DFT results

DFT-r2SCAN predicts that BaGaGe2Pd (space group I-4m2) has an electrons per atom (filled shells, Ba 5p) of 5.9, a band centre from the Fermi level (filled shells, Ba 5p) of -13.44 eV, an electrons per atom (filled shells, Pd 4d) of 9.4, a band centre from the Fermi level (filled shells, Pd 4d) of -3.05 eV, an electrons per atom (filled shells, Ga 4s) of 1.2 and a band centre from the Fermi level (filled shells, Ga 4s) of -6.68 eV.

DFT-r2SCAN gives Ba2O10Ru3 (space group C2/m) an electrons per atom (filled shells, Ba 5p) of 5.9, a band centre from the Fermi level (filled shells, Ba 5p) of -11.21 eV, an electrons per atom (filled shells, Ru 4d) of 5.6, a band centre from the Fermi level (filled shells, Ru 4d) of -4.61 eV, an electrons per atom (filled shells, O 2p) of 4.9 and a band centre from the Fermi level (filled shells, O 2p) of -3.49 eV.